Calculated properties

| Formula | Symmetry | System | Theory | Remark | Result | experiment |
|---|---|---|---|---|---|---|
| ZrIrP | P-62m | - | LDA | - | electronic density of states near the Fermi level (within about 0.2 eV) 0.700 states/eV per atom | - |
| RhAl3 | Cmcm | - | PBEsol | - | electronic density of states near the Fermi level (within about 0.2 eV) 0.365 states/eV per atom; Voigt–Reuss–Hill shear modulus 59.25 GPa; VRH Young's modulus 155.5 GPa; isotropic Poisson ratio (VRH) 0.312; longitudinal acoustic velocity (polycrystalline average) 6.407 km/s; transverse wave speed cT in a polycrystalline solid 3.347 km/s | - |
| δ′-niobium mononitride | P6_3/mmc | - | r2SCAN+rVV10 | - | electronic density of states near the Fermi level (within about 0.2 eV) 0.182 states/eV per atom; mean Fermi velocity ⟨vF⟩ 4.534 10⁵ m/s | - |
| scandium disilicide (ScSi2) | Cmcm | - | PBEsol | - | electronic density of states near the Fermi level (within about 0.2 eV) 0.363 states/eV per atom | - |
| Nb2IrPt5 | I4/mmm | -3% axial strain along [100] at fixed cross-section | r2SCAN+SOC | - | electronic density of states near the Fermi level (within about 0.2 eV) 0.865 states/eV per atom; strain energy 21.88 meV per atom; axial stress under uniaxial loading (tensile positive) -15.98 GPa | - |
| Ir5CuAl4 | P4/mmm | - | r2SCAN | - | electronic density of states near the Fermi level (within about 0.2 eV) 0.240 states/eV per atom | - |
| Ba2CoAuN | P4/mmm | at 1.5 GPa | rev-vdW-DF2 | - | electronic density of states near the Fermi level (within about 0.2 eV) 0.468 states/eV per atom | - |
| TaPd6In | P4/mmm | - | HISS | - | electronic density of states near the Fermi level (within about 0.2 eV) 0.120 states/eV per atom | - |
| BaSbSi | P-6m2 | - | SCAN | - | electronic density of states near the Fermi level (within about 0.2 eV) 0.463 states/eV per atom; mean Fermi velocity ⟨vF⟩ 6.887 10⁵ m/s | - |
| NbAl | Cmmm | - | LDA | - | electronic density of states near the Fermi level (within about 0.2 eV) 0.456 states/eV per atom; mean Fermi velocity ⟨vF⟩ 5.591 10⁵ m/s | - |
| Cd2ScPd2 | C2/m | - | HSE06 | - | electronic density of states near the Fermi level (within about 0.2 eV) 0.349 states/eV per atom | - |
| TiSn2Te6 | P-31m | - | rVV10 | doubtful: it relaxed to a cell whose proportions differ from the given one's by over 8% | electronic density of states near the Fermi level (within about 0.2 eV) 0.953 states/eV per atom; Voigt–Reuss–Hill shear modulus 7.24 GPa; VRH Young's modulus 20.41 GPa; elastic modulus C11 57.74 GPa; elastic modulus C12 29.29 GPa; elastic modulus C13 30.15 GPa | - |
| CaScB4 | P6/mmm | - | optB88-vdW | - | electronic density of states near the Fermi level (within about 0.2 eV) 0.227 states/eV per atom | - |
| TiFeO3 | Amm2 | - | PBEsol | - | electronic density of states near the Fermi level (within about 0.2 eV) 0.330 states/eV per atom; DOS spin polarization near EF -96.72 %; Voigt–Reuss–Hill shear modulus 48.80 GPa; VRH Young's modulus 133.6 GPa; maximum spin magnetic moment on a single atom 3.338 Bohr magnetons; isotropic Poisson ratio (VRH) 0.369 | TiFeO3 (ilmenite, R-3): ordered moment 4 μB (for Fe) |
| VPdSi2 | P4/mmm | - | HSEsol | - | electronic density of states near the Fermi level (within about 0.2 eV) 0.493 states/eV per atom; mean Fermi velocity ⟨vF⟩ 5.088 10⁵ m/s | - |
| B11 TiAu | P4/nmm | - | r2SCAN+SOC | - | electronic density of states near the Fermi level (within about 0.2 eV) 0.499 states/eV per atom | - |
| SnGe7 | I-42m | - | WC | - | electronic density of states near the Fermi level (within about 0.2 eV) 0.023 states/eV per atom | - |
| RuTiCN | Amm2 | - | PBEsol | - | electronic density of states near the Fermi level (within about 0.2 eV) 0.636 states/eV per atom | - |
| HfWCS | P-6m2 | - | vdW-DF2 | - | electronic density of states near the Fermi level (within about 0.2 eV) 0.521 states/eV per atom | - |
| Pt5GaP | P4/mmm | under uniaxial strain of -4.5% in the [110] direction | rev-vdW-DF2 | - | electronic density of states near the Fermi level (within about 0.2 eV) 0.222 states/eV per atom; strain energy 35.80 meV per atom; axial stress under uniaxial loading (tensile positive) -17.54 GPa | - |
| Ba2CaAl | P4/mmm | - | r2SCAN | - | electronic density of states near the Fermi level (within about 0.2 eV) 0.784 states/eV per atom; mean Fermi velocity ⟨vF⟩ 3.467 10⁵ m/s; ħω_p (directional average) 2.851 eV; basal-plane Drude plasma energy ħω_p 3.183 eV; intraband plasma frequency ωp (E ∥ c) 2.031 eV; ⟨ρλ⟩ (orientational average) 26.22 10⁻¹⁶ Ω m² | - |
| LaMo2Si2C | P4/mmm | - | PBEsol | - | electronic density of states near the Fermi level (within about 0.2 eV) 0.491 states/eV per atom; Voigt–Reuss–Hill shear modulus 108.7 GPa; VRH Young's modulus 271.6 GPa; elastic modulus C11 404.0 GPa; elastic modulus C12 90.53 GPa; elastic modulus C13 86.77 GPa | - |
| YAg2Zn2 | I4/mmm | -2.4% biaxial strain parallel to (110) | r2SCAN+D3(BJ)-ATM+SOC | - | electronic density of states near the Fermi level (within about 0.2 eV) 0.499 states/eV per atom | - |
| ordered In0.2Ga0.8As0.6Sb0.4 | R3m | - | PBEsol | - | electronic density of states near the Fermi level (within about 0.2 eV) 0.031 states/eV per atom; Voigt–Reuss–Hill shear modulus 32.39 GPa; VRH Young's modulus 81.87 GPa; elastic modulus C11 104.5 GPa; elastic modulus C12 36.87 GPa; elastic modulus C13 30.19 GPa | - |
| Er2SbSe | R-3m | - | mBEEF | - | electronic density of states near the Fermi level (within about 0.2 eV) 2.553 states/eV per atom; mean Fermi velocity ⟨vF⟩ 0.332 10⁵ m/s; DOS spin polarization near EF -98.60 %; maximum spin magnetic moment on a single atom 2.326 Bohr magnetons | - |
| ordered Sb2S2.5Te0.5 | C2/m | - | HSE03 | - | electronic density of states near the Fermi level (within about 0.2 eV) 0.039 states/eV per atom | - |
| SrAg5 | P6/mmm | -3% biaxial strain in the (11-20) plane | SCAN+rVV10 | - | electronic density of states near the Fermi level (within about 0.2 eV) 0.385 states/eV per atom; strain energy 11.16 meV per atom; average in-plane stress (σxx + σyy)/2 (tensile > 0) -3.091 GPa | - |
| MoPt2-type VNi2 | - | -0.8% biaxial strain parallel to (010) | HSE06 | - | electronic density of states near the Fermi level (within about 0.2 eV) 0.591 states/eV per atom; mean Fermi velocity ⟨vF⟩ 5.103 10⁵ m/s; strain energy 1.086 meV per atom; average in-plane stress (σxx + σyy)/2 (tensile > 0) -1.904 GPa | - |
| ZrTiPd | P4/nmm | -1.6% biaxial strain parallel to (001) | HSE06 | - | electronic density of states near the Fermi level (within about 0.2 eV) 0.730 states/eV per atom; strain energy 4.072 meV per atom; average in-plane stress (σxx + σyy)/2 (tensile > 0) -0.750 GPa | - |
| TaPt2 | Immm | - | PBEsol | - | electronic density of states near the Fermi level (within about 0.2 eV) 0.507 states/eV per atom; mean Fermi velocity ⟨vF⟩ 6.220 10⁵ m/s; Voigt–Reuss–Hill shear modulus 121.7 GPa; VRH Young's modulus 319.5 GPa; isotropic Poisson ratio (VRH) 0.312; longitudinal acoustic velocity (polycrystalline average) 4.686 km/s | - |
| HfPdCuIn | F-43m | +3% biaxial strain parallel to (110) | r2SCAN+D3(BJ)-ATM+SOC | - | electronic density of states near the Fermi level (within about 0.2 eV) 0.383 states/eV per atom; mean Fermi velocity ⟨vF⟩ 5.218 10⁵ m/s; strain energy 20.19 meV per atom; average in-plane stress (σxx + σyy)/2 (tensile > 0) 6.173 GPa | - |
| ZnZr3 | P-6m2 | - | LDA | - | electronic density of states near the Fermi level (within about 0.2 eV) 0.886 states/eV per atom; mean Fermi velocity ⟨vF⟩ 3.425 10⁵ m/s | - |